Simulation summary

hydroxylated monoclinic HfO2(-111), with 2.3 terminal OH and 2.3 bridging OH per nm², gain peak (mostly the C-O stretch of CO bonded to Mo; the higher in wavenumber of 2 such) in the infrared difference spectrum (after less before, reacting groups only, field normal to the surface, 20 cm-1 line width) of the step Mo(CO)6 → Mo(CO)5* + CO, 1.3 nm² cell
functional: r2SCAN+rVV10
remark: not checked against measurements; the product may have lower forms
infrared intensity gained (per cell, as that of one line of the same height): 160 km/mol

t-Hf₀.₅Zr₀.₅O₂:Mg (P42/nmc) with 3.12% Mg on the cation sublattice and 1.56% charge-compensating V_O on the O sublattice, clamped to the polar phase's (111) plane at -3% biaxial strain, in its own lowest orientation, one quasi-random Zr16Hf15MgO63 cell
functional: DFT-LDA
remark: not checked against measurements; the tetragonal cell is distorted, and is tetragonal only on average
mean optical permittivity: 5.22

surface reaction CHCHCHCHCC(ads) + O(ads) → CHCCHCHCC(ads) + OH(ads) on Mo(110)
functional: r2SCAN+rVV10//rev-vdW-DF2
remark: not checked against measurements
reaction energy (each species adsorbed separately): 0.21 eV

initially bare RuAl(110), after adsorbing 4.0 I per nm², 1.00 nm² cell
functional: r2SCAN+rVV10
remark: r2SCAN+rVV10's magnetism here may be an artefact; this method missed its lab check on level shifts
work function: 4.68 eV
change in work function from the unmodified surface: -0.15 eV

atomic O adsorbate/RhAl(110) (mixed Al/Rh termination)
functional: rev-vdW-DF2
remark: this method missed its lab check
formation energy (against H2O(g) and H2(g)): -0.56 eV

isolated neutral Rb–Ba diatomic system, lowest electronic state found, positive if the Ba end is positive
functional: scalar-relativistic r2SCAN
dipole moment (3.75 Å apart): -3.68 D
dipole moment (4 Å apart): -1.53 D

SiH2CH3 adsorbed on Ni/Si-terminated NiSi(111)
functional: r2SCAN+rVV10//rev-vdW-DF2
remark: the same calculation in rev-vdW-DF2 missed its lab check
formation energy (against CH4(g), SiH4(g) and H2(g)): -0.80 eV

single W atom on unsupported 1H-phase MoSe₂ monolayer with one substitutional O at an upper-face Se site
functional: r2SCAN+rVV10
remark: not checked against measurements; the top is a crossing of two electronic states; a lower state that displaces an atom of the sheet isn't counted
barrier to pass through the sheet from its deepest site: 2.79 eV

wz-AlN with a cation-site Sc concentration of 41.7%, stress-free, one quasi-random Al28Sc20N48 cell, uniform polarization reversal through the layered hexagonal structure
functional: HSE06 on r2SCAN+rVV10 geometries
calculated band gap (at the transition state): 2.71 eV

a-InGaZnO₄ (cooling rate 3 K/ps), Ga atom (bonded to 5 O; 3.67 Å from the defect) at interstitial H (charge -1; as H on metal; nearest metals Zn at 1.6 Å, Ga at 2.0 Å, Zn at 2.2 Å, Zn at 2.8 Å and Ga at 2.9 Å)
functional: r2SCAN meta-GGA
remark: such values missed their lab check; a learned potential made the glass; usually not the lowest form at this charge
quadrupole coupling C_Q of ⁷¹Ga: 28.1 MHz
field-gradient asymmetry η: 0.11

amorphous oxide of In and Ga in the atomic ratio 1:5, Ga atom (neighbours O at 1.83, 1.85, 1.86 and 1.93 Å; nearest metal In at 3.00 Å; 4.41 Å from the defect) at an O vacancy holding two H (charge +1; as H2; the missing O was bonded to 3 Ga; nearest metals Ga at 2.2 Å, Ga at 2.2 Å, Ga at 2.5 Å, In at 3.5 Å and Ga at 3.7 Å)
functional: LAK on r2SCAN geometries
remark: a learned potential made the glass; it may ionize in a larger cell; this form is never the stable one in HSE06
net s spin on the atom (in its PAW sphere): 0.008 electrons
net p spin on the atom (in its PAW sphere): 0.005 electrons
net d spin on the atom (in its PAW sphere): 0.001 electrons

isolated neutral Al–Se diatomic system, lowest electronic state found, head-on collision, by centre-of-mass energy
functional: scalar-relativistic MP2
remark: not checked against measurements
distance of closest approach (at 1000 eV): 0.4815 Å
distance of closest approach (at 3000 eV): 0.3173 Å

interstitial C at the metastable form of the coincidence interface of NiAl(110) with N-terminated wurtzite AlN(000-1), one solute atom per 0.93 nm², matched at 8:11 surface cells, rotated by 12.4°, AlN strained by 3.7% and -2.7%
functional: r2SCAN meta-GGA
remark: this method missed its lab check; an idealized interface, with no sites tried inside the AlN; the clean interface may be only metastable; the conductor would break within itself first; the fracture surfaces are metastable; includes a transfer of charge that parted faces wouldn't have
Rice-Wang change in the work of separation per solute atom (negative if embrittling) (solute on the AlN fracture surface): -2.46 eV
change in the work of separation per area (solute on the AlN fracture surface): -0.42 J/m²

reaction Ru(MeCp)2* → Ru(MeCp)* + (MeCp)* on Ru(0001)
functional: rev-vdW-DF2
remark: this method missed its lab check; the saddle is mainly another motion than the bond's breaking
activation barrier from the adsorbed reactant: 1.23 eV
energy of the transition state relative to the gas-phase reactant: -0.07 eV

[Zn(C₂O₄)₂(H₂O)]2- (solvent: water), trigonal bipyramidal, singlet, ligand bound by 4 carboxyl O; ligand, in any protonation state: oxalate
functional: ωB97M-V/SMD//B3LYP-D4 with no outer waters
HOMO energy: -9.529 eV
LUMO energy (may be a diffuse state): 0.765 eV
continuum solvation energy: -800.4 kJ/mol
dipole moment (about the center of mass): 11.75 D

H_i in a-In-Ga-Zn-O (In:Ga:Zn = 3:2:1), mean over samples
functional: DD-PBE0 + transition-state theory with r2SCAN prefactors
remark: a learned potential made the glass; the activation energy is too high, to judge by measurements
log10 of the defect's diffusivity in cm²/s (charge +1, at 100 °C): -17.5
log10 of the defect's diffusivity in cm²/s (charge +1, at 200 °C): -14.1
log10 of the defect's diffusivity in cm²/s (charge +1, at 300 °C): -11.9
log10 of the defect's diffusivity in cm²/s (charge +1, at 400 °C): -10.3